Calculated properties

| Crystal | Symmetry | Theory | Mixing enthalpy with respect to R3 ScIn3O6 and R3 ScGa3O6 [meV per atom] |
|---|---|---|---|
| rhombohedral Ga2InScO6 | R3, no. 146 | DFT-r2SCAN | 9.521 |